At the PBEsol + harmonic transition-state theory on rescaled r2SCAN geometries and vibrations level, Br migration by the interstitial mechanism in Ni2Si (space group Pnma) (at rest Br takes a site of Si and pushes that atom out, in the slowest direction, along [010]) (remark: not checked against measurements; the whole cell distorts with the interstitial, so it may depend much on the cell's size; the small cell strains the interstitial, raising its energy; the small cell strains the saddle, raising its energy; the whole cell distorts at a saddle, so it may depend much on the cell's size; one saddle of the network is mostly a move of host atoms, with an assumed prefactor; an unconverged hop may be higher; a lower path may have been missed; most of the impurity would be trapped at vacancies, so a measured diffusivity would be lower) shows a log10 diffusivity (m²/s, T = 100 °C) of -19.1, a log10 diffusivity (m²/s, T = 400 °C) of -13.9, a log10 diffusivity (m²/s, T = 800 °C) of -11.6, a diffusion Ea (local Arrhenius slope, 400 °C) of 0.85 eV and a log10 D0 (D0 in m²/s, T = 400 °C) of -7.6. At the RPBE + harmonic transition-state theory on rescaled r2SCAN geometries and vibrations level, phosphorus hopping between interstitial positions in W (space group No. 223) (remark: not checked against measurements; most of the impurity would be trapped at vacancies, so a measured diffusivity would be lower) shows a log10 diffusivity (m²/s, T = 100 °C) of -12.5, a log10 diffusivity (m²/s, T = 400 °C) of -9.7, a log10 diffusivity (m²/s, T = 800 °C) of -8.3, a diffusion Ea (local Arrhenius slope, 400 °C) of 0.48 eV and a log10 D0 (D0 in m²/s, T = 400 °C) of -6.1. At the PBEsol + harmonic transition-state theory on rescaled r2SCAN geometries and vibrations level, chlorine hopping between interstitial positions in IrO₂ (space group No. 136) (parallel to [001], the direction of highest diffusivity, at equilibrium Cl replaces one O and pushes it off its site) (remark: not checked against measurements; one saddle of the network is mostly a move of host atoms, with an assumed prefactor; an unconverged hop may be higher; a lower path may have been missed; most of the impurity would be trapped at vacancies, so a measured diffusivity would be lower; reaching this path from the most stable site may cost more) shows a log10 diffusivity (m²/s, T = 100 °C) of -9.1, a log10 diffusivity (m²/s, T = 400 °C) of -8.5, a log10 diffusivity (m²/s, T = 800 °C) of -8.2, a diffusion Ea (local Arrhenius slope, 400 °C) of 0.11 eV and a log10 D0 (D0 in m²/s, T = 400 °C) of -7.7. At the RPBE + harmonic transition-state theory on rescaled r2SCAN geometries and vibrations level, a single N atom inserted into amorphous Ru₃₇Ta₃₇N₂₆ (mean across supercells, quantum tunneling not included) (remark: not checked against measurements; exchange with the host's own atoms wasn't searched, and may be easier; for H in metallic glasses such barriers are mostly above the measured ones; a learned potential made the glass; may be off by several orders of magnitude) shows a base-10 logarithm of the diffusivity in m²/s at 25 °C of -40.3, a base-10 logarithm of the diffusivity in m²/s at 100 °C of -33.5 and a base-10 logarithm of the diffusivity in m²/s at 400 °C of -21.5. At the r2SCAN + harmonic transition-state theory level, a single Ar atom inserted into amorphous TaN (mean across supercells, quantum tunneling not included) (remark: not checked against measurements; a saddle's energy may be too low, if the glass itself settled; leaves out a cell with no converged saddle; for H in metallic glasses such barriers are mostly above the measured ones; a learned potential made the glass; may be off by several orders of magnitude) shows a base-10 logarithm of the diffusivity in m²/s at 25 °C of -97.6, a base-10 logarithm of the diffusivity in m²/s at 100 °C of -79.5 and a base-10 logarithm of the diffusivity in m²/s at 400 °C of -47.3.